Calculated properties

amorphous HfO2 with 6.7 OH per nm², reaction [C5H7O2]* + Hf(MeCp)2Me(OMe) → Me* + [C5H7O2]Hf(MeCp)2(OMe)* (Hf(MeCp)2Me(OMe) = methoxo(methyl)bis(methylcyclopentadienyl)hafnium) at a full inhibitor layer of acetylacetone (enol) (bound by Hacac + OH* → C5H7O2* + H2O; 3.3 per nm²), less one molecule per cell,, 1.19 nm² cell by rev-vdW-DF2//r2SCAN+rVV10 (remark: not checked against measurements; one patch of a glass that a learned potential made) -> transition-state energy (relative to the separated reactants) 1.71 eV, activation barrier (from the adsorbed state) 2.46 eV
amorphous SiO2 with 4.1 OH per nm², reaction O-[C3H9Si]* + Hf(MeCp)2Me(OMe) → O-Hf(MeCp)2(OMe)* + [C3H9Si]Me (Hf(MeCp)2Me(OMe) = methoxo(methyl)bis(methylcyclopentadienyl)hafnium) at a full inhibitor layer of (dimethylamino)trimethylsilane (bound by SiMe3(NMe2) + H* → SiC3H9* + C2H7N; 2.8 per nm²), 1.45 nm² cell by HSE06-D3(BJ)//r2SCAN+rVV10 (remark: not checked against measurements; from a constrained structure, not a true saddle; one patch of a glass that a learned potential made; the slab has a lower form) -> transition-state energy (relative to the separated reactants) 3.18 eV, activation barrier (from the adsorbed state) 3.96 eV
a-Al2O3 slab with 7.2 surface OH per nm², reaction Hf(MeCp)2Me2 → Hf(MeCp)2Me* + Me* (Hf(MeCp)2Me2 = dimethylbis(methylcyclopentadienyl)hafnium), lateral cell area: 2.22 nm² by rev-vdW-DF2//r2SCAN+rVV10 (remark: r2SCAN+rVV10 missed its lab check on barriers; a lower path may exist; one patch of a glass that a learned potential made; the slab has a lower form) -> transition-state energy (relative to the separated reactants) 0.16 eV
bare Mo(110) surface, reaction [C6H5N]H* + GaCl3 → [C6H5N]GaCl2* + HCl at a full inhibitor layer of aniline (bound by aniline → C6H6N* + ½ H2; 2.6 per nm²), lateral cell area: 1.54 nm² by optB88-vdW//r2SCAN+rVV10 (remark: not checked against measurements; from a constrained structure, not a true saddle; the true top may be higher) -> transition-state energy (relative to the separated reactants) 0.53 eV, activation barrier (from the adsorbed state) 2.00 eV
bare Ru(0001), reaction Hf(NMe2)4 → C8H23HfN4* + H* (by C-H scission; Hf(NMe2)4 = tetrakis(dimethylamido)hafnium) at a full inhibitor layer of (dimethylamino)trimethylsilane (bound by SiMe3(NMe2) → SiC5H14N* + ½ H2; 1.9 per nm²), less one molecule per cell,, 1.57 nm² cell by r2SCAN+rVV10 (remark: not checked against measurements; an unconfirmed saddle; the inhibitors move aside, over an unknown barrier) -> transition-state energy (relative to the separated reactants) -2.44 eV, shift of the transition-state energy by the inhibitor (inhibited less uninhibited surface, each at its best site) 1.13 eV
a-Si3N4 slab terminated by NH2 (4.3 nm⁻²) and NH (4.3 nm⁻²), reaction [CH3O3S]* + Hf(NMe2)4 → NMe2* + [CH3O3S]Hf(NMe2)3 (Hf(NMe2)4 = tetrakis(dimethylamido)hafnium) at a full inhibitor layer of methanesulfonic acid (bound by MeSO3H + NH2* → CH3SO3* + NH3; 3.4 per nm²), lateral cell area: 1.16 nm² by r2SCAN+rVV10 (remark: not checked against measurements; a higher saddle may lie on the way; an unconfirmed saddle; its edge-sharing tetrahedra may be unusually reactive; one patch of a glass that a learned potential made; the slab has a lower form) -> transition-state energy (relative to the separated reactants) 2.80 eV, activation barrier (from the adsorbed state) 3.65 eV
bare W(110) surface, reaction Hf(NMe2)4 → C8H23HfN4* + H* (by C-H scission; Hf(NMe2)4 = tetrakis(dimethylamido)hafnium) at a full inhibitor layer of trimethoxy(propyl)silane (bound by Si(nPr)(OMe)3 → SiC5H13O2* + CH2O* + ½ H2; 2.0 per nm²), less one molecule per cell,, lateral cell area: 1.48 nm² by r2SCAN+rVV10 (remark: not checked against measurements; the reference layer relaxed to a lower form) -> transition-state energy (relative to the separated reactants) -1.58 eV, activation barrier (from the adsorbed state) 0.39 eV, shift of the transition-state energy by the inhibitor (inhibited less uninhibited surface, each at its best site) 2.04 eV, reaction energy (from the separated reactants to the adsorbed products) -3.08 eV